Calculated properties

crystal	space group	case	method	remark	result
Ir(111), with a quarter layer of O in fcc hollows (2×2)	-	Si atom (in H4NSi3; bonded to H and N, and to O and Ir of the surface) of reacted trisilylamine (split into H4NSi3 (on Ir and O) and 5 × H (on Ir)), coverage 0.98 per nm²	RPBE ΔSCF on r²SCAN+rVV10 geometries	not checked against measurements; other products may be lower	Si 2p3/2 XPS chemical shift vs. Si bonded to 3 H and N in the free SiH3(NSi2H6) molecule, corrected by adding the work function of the surface without the adsorbate -1.23 eV
polar orthorhombic HfO2 with Ce substituting for 25% of the cations	-	zero stress, single Hf24Ce8O64 SQS, homogeneous polarization switching via Pbcm, O ions crossing the cation planes	DFT-r2SCAN	the same calculation in r2SCAN+rVV10 missed its lab check; real films switch at far lower fields	E_c,int from the path's maximum slope, forward direction 15.3 MV/cm; backward intrinsic coercive field (maximum-slope estimate from the switching path) 15.0 MV/cm
hydrogenated amorphous silicon carbonitride (SiCN:H) with 21% H (modelled as Si46N32C26H28)	-	one NH3 molecule, at one cell's bottleneck, in a ring of 8 Si, 3 C and 5 N atoms, centred 1.33 Å from the nearest atom of the undisturbed glass, closest contact H to H 1.70 Å	rev-vdW-DF2 on r²SCAN+rVV10 geometries	not checked against measurements; the glass is a bond-switching model; bonds of the glass change; for the intact gas, which may also react with the glass; counted from a lower form of the glass; a lower path may be missing	energy barrier for permeation from the gas phase to the highest saddle point on the most favourable path through the glass 2.55 eV; overall diffusion barrier along the optimal minimum-energy path (MEP) through the glass, referenced to the lowest-energy site 3.09 eV
the gas-phase dissociative ionization e⁻ + B(vinyl)Cl2 → BCl2⁺ + C2H3 + 2 e⁻	-	-	ωB97M-V//ωB97X-D3(BJ)	not checked against measurements	thermodynamic threshold energy at 0 K 12.26 eV
MoO2Cl2* → MoO2Cl* + Cl* on Mo(110) already carrying 23.2 × 10¹⁴ B adatoms/cm²	-	slab area 1.12 × 10⁻¹⁴ cm² per cell	rev-vdW-DF2	-	Mo–Cl distance in the transition state, breaking bond 2.59 angstrom; TS imaginary mode frequency with a frozen slab (absolute value) 101 1/cm; net QTAIM charge on the adsorbate in the transition state -0.84 e; change in forward activation energy on including zero-point energy -0.01 eV
monoclinic HfO2	P21/c	Cu on Hf's site	DD-RSH-CAM	a further charge may be stable; this method missed its lab check	lowest stable charge state q -3 e
clean (0001) surface of ruthenium	-	reaction Hf(NMe2)4 → C8H23HfN4* + H* (by C-H scission; Hf(NMe2)4 = tetrakis(dimethylamido)hafnium) at a full inhibitor layer of butylphosphonic acid (bound by BuPO3H2 → PC4H10O3* + ½ H2; 5.7 per nm²), 1.57 nm² of surface per supercell	optB88-vdW//r²SCAN+rVV10	not checked against measurements; a surface atom is drawn up, over an unknown barrier; from a constrained structure, not a true saddle; its electronic state is in doubt; the reference layer relaxed to a lower form	E_TS relative to the separated reactants 7.64 eV; activation energy from the adsorbed state 8.50 eV; E_TS(inhibited) − E_TS(uninhibited), each at its best site 10.37 eV
amorphous Al2O3 with 7.2 OH per nm²	-	reaction O-[C4H12NSi]* + MoCp2H2 → O-MoH(C5H5)2* + [C4H12NSi]H (MoCp2H2 = bis(cyclopentadienyl)dihydridomolybdenum) at a full inhibitor layer of bis(dimethylamino)dimethylsilane (bound by SiMe2(NMe2)2 + H* → SiC4H12N* + C2H7N; 1.8 per nm²), less one molecule per cell,, 1.11 nm² cell, gas at 10 Pa	transition-state theory on rev-vdW-DF2//r²SCAN+rVV10	not checked against measurements; from a constrained structure, not a true saddle; one patch of a glass that a learned potential made; the slab has a lower form; with estimated vibrations	log10(r_net / s⁻¹) per site at 150 °C, competing reactions neglected -26.7; log10(r_net / s⁻¹) per site at 250 °C, competing reactions neglected -21.9; log10(r_net / s⁻¹) per site at 350 °C, competing reactions neglected -18.6
reaction WOCl4(g) + SiH4(g) → WO(SiH3)Cl3(g) + HCl(g)	-	-	PBE0-D3(BJ)//ωB97X-D3(BJ) (ωB97X-V for some structures)	not checked against measurements	ΔH‡(298 K) relative to separated reactants on the singlet surface 114.8 kJ mol⁻¹
aqueous conversion of [CeF(OH)(H2O)5]⁺ (distorted capped trigonal prismatic, doublet) to [CeF(OH)(H2O)4]⁺ (octahedral, doublet)	-	stoichiometry completed with H₂O(l)	ωB97M-V/SMD//B3LYP-D4 with no outer waters	not checked against measurements	standard Gibbs energy change (ΔG°, 25 °C) -7.2 kJ mol⁻¹
appearance of F⁺ from gaseous C2HF under electron impact (co-products: C2H + 2 e⁻)	-	parent molecule: fluoroacetylene	ωB97M-V//ωB97X-D3(BJ)	-	thermodynamic threshold energy at 0 K 23.18 eV
gaseous NbO2Br⁺	-	doublet, cation of: bromodioxoniobium	ωB97X-D3(BJ)	-	Nb Hirshfeld charge 1.25 e; min. signed Hirshfeld charge on one O atom -0.21 e; highest Hirshfeld charge on any O atom -0.09 e; Br Hirshfeld charge 0.05 e; unpaired spin population on niobium from Hirshfeld analysis -0.10; min. Hirshfeld spin on one O atom 0.19
short-circuited Pt/PbTiO3/Pt heterostructure (tetragonal P4mm film, all layers (001)-oriented)	-	17 cation planes thick, ending in TiO2, fcc Pt strained to fit the film, abrupt single-domain model, with Hf in place of all the outermost cations at its top interface, polarized away from the top interface	TASK on r²SCAN+rVV10 geometries	not checked against measurements	ΔΦ_Bn (top interface, vs. stoichiometric interface) -0.26 eV
diamond-cubic Ge	Fd-3m	Li on Ge's site, charge -3, Li relaxed off the site, like an interstitial beside a vacancy, no free-carrier scattering, 1e20 defects/cm³	PBEsol (partly with r²SCAN force constants) + T-matrix and Boltzmann transport	the same calculation in r2SCAN missed its lab check on dopants that give free carriers; rough, as its electronic state depends on the k-points; the host's gap nearly or wholly closes in this functional; rough, as a distortion around the defect is nearly unstable; the force constants are rough; sensitive to a small gap between the defect's levels	mean phonon relaxation rate due to defect scattering at 0.5 THz 0.49 ns⁻¹; mean phonon relaxation rate due to defect scattering at 1 THz 13 ns⁻¹; mean phonon relaxation rate due to defect scattering at 1.5 THz 100 ns⁻¹; mean phonon relaxation rate due to defect scattering at 2 THz 100 ns⁻¹; mean phonon relaxation rate due to defect scattering at 3 THz 120 ns⁻¹; mean phonon relaxation rate due to defect scattering at 4 THz 140 ns⁻¹
amorphous TiO2 with 4.1 OH per nm²	-	tricarbonyl(2,3-dimethylbutadiene)ruthenium adsorbed, 1.46 nm² cell	r²SCAN+rVV10	one patch of a glass that a learned potential made	nearest-neighbour distance from the molecule's O to surface H 2.16 angstrom; net molecular charge in the adsorbed state (Bader partitioning) 0.01 e
gas-phase reaction Al(CH3CH(CH2)CH3)2(CH3) → Al(CH3CH(CH2)CH3)(CH3)2 + CH3CHCH2	-	-	RPBE//PBE0-D3(BJ)	not checked against measurements	molar enthalpy of reaction at 298 K 34.9 kJ mol⁻¹
4H-SiC	-	S substituting for Si (S_Si), k configuration on the Si sublattice, M(q = -1) = 1 μ_B, M(q = -2) = 0 μ_B	DFT-r2SCAN	one charge would lose its carrier to a band; such energies were too low in their lab check	vertical absorption energy for exciting an electron from the defect at charge -2 to the conduction band 0.33 eV; vertical optical emission energy, defect to valence band, charge -2 before capture 2.27 eV
amorphous In-Ga oxide (In:Ga = 3:1)	-	In atom (bonded to 5 O; 3.31 Å from the defect) at an O vacancy holding two H (charge 0; as two H on metals; the missing O was bonded to 2 In and 2 Ga; nearest metals Ga at 2.1 Å, In at 2.1 Å, Ga at 2.2 Å, In at 2.5 Å and Ga at 3.3 Å)	DFT-r2SCAN	not checked against measurements; a learned potential made the glass; with the core hole its sign may differ	initial-state In 1s core-level shift (CLS) from the mean In binding energy in the defect-free film -0.06 eV; initial-state In 1s core-level binding energy shift relative to the same atom in the defect-free structure 0.04 eV
InGaZnO4 (amorphous, low density, 4.75 g/cm³)	-	O atom (bonded to 2 Ga and 1 Zn; 3.80 Å from the defect) at an O vacancy (charge +2; the missing O was bonded to 2 In, 1 Ga and 1 Zn; nearest metals Ga at 2.1 Å, In at 2.2 Å, In at 2.7 Å, Zn at 2.9 Å and Ga at 3.1 Å)	HSE06 on r²SCAN geometries	such values missed their lab check; a learned potential made the glass; includes a lasting rearrangement of the glass	nuclear quadrupole coupling constant C_Q of ¹⁷O 5.56 MHz
zinc-blende Ge0.5Si0.5	-	Zn substituting for Si (Zn_Si), ordered model, q = -2, n_def = 1×10²⁰ cm⁻³, without phonon-carrier scattering	HSE06 (partly with r²SCAN force constants) + T-matrix and Boltzmann transport	the same calculation in r2SCAN missed its lab check on dopants that give free carriers; the real, disordered material conducts heat much less well	avg. phonon-defect scattering rate (ΔIFC only, f = 0.5 THz) 0.0092 ns⁻¹; avg. phonon-defect scattering rate (ΔIFC only, f = 1 THz) 0.15 ns⁻¹; avg. phonon-defect scattering rate (ΔIFC only, f = 1.5 THz) 0.94 ns⁻¹; avg. phonon-defect scattering rate (ΔIFC only, f = 2 THz) 5.1 ns⁻¹; avg. phonon-defect scattering rate (ΔIFC only, f = 3 THz) 90 ns⁻¹; avg. phonon-defect scattering rate (ΔIFC only, f = 4 THz) 47 ns⁻¹
180° domain boundary on (10-10) in wurtzite Al0.833Ga0.167N	-	zigzag-type IDB*, one random solid-solution snapshot, N = 216 sites	PBEsol on r²SCAN+rVV10 geometries	not checked against measurements	domain wall energy 266 mJ/m²; average domain wall migration barrier per unit area for a one-step advance of a flat wall 517 mJ/m²
α-cristobalite SiO2(101) with 2.4 OSiMe3 and 2.4 OH per nm²	-	Cl atom (bonded to Zr; accepting an H bond from O; one of 4 alike) of intact adsorbed ZrCl4, coverage 0.61 per nm²	HSE06 ΔSCF on r²SCAN+rVV10 geometries	not checked against measurements; one of several forms of this termination	Cl 2p3/2 BE shift (reference: Cl attached to Zr in ZrCl4 vapor) -1.98 eV
AlN (wurtzite, P6_3mc)	-	at the equilibrium lattice parameters	HSE06 on r²SCAN+rVV10 geometries	this method missed its lab check	theoretical band gap E_g 5.63 eV
perovskite CaTiO3 with 2 Y for Ti and 1 O vacancy in 8 formula units	-	lowest arrangement found, stress-free, space group P1, pseudocubic axes a ≤ b ≤ c	DFT (LDA)	not checked against measurements	lattice parameter a 3.814 angstrom; unit-cell edge length b 3.816 angstrom; length of lattice vector c 3.966 angstrom; unit-cell volume per formula unit (V/Z) 57.72 Å3; average inter-octahedral bond angle at the shared anions 146.9 deg; max(abs(α − 90°), abs(β − 90°), abs(γ − 90°)) 0.5 deg